{"compound": "C solute occupying an interstice in the Σ9 (114)/[1-10] symmetric tilt GB of bcc Mo", "system": "coverage of 1 C per 0.21 nm² of grain boundary, loaded in tension perpendicular to the boundary at 0 K without Poisson contraction, 36-site bicrystal supercell with a smallest lateral dimension of 4.5 Å and boundaries separated by 14 Å, strain referenced to the pristine bicrystal's length", "method": "r2SCAN", "distance between the C-Mo neighbours that the load stretches most (at the highest stress) [Å]": 2.69, "radius of the largest void, to the nearest nucleus (at the highest stress) [Å]": 2.2, "largest lateral slip between neighbouring atoms (at the highest stress) [Å]": 0.2}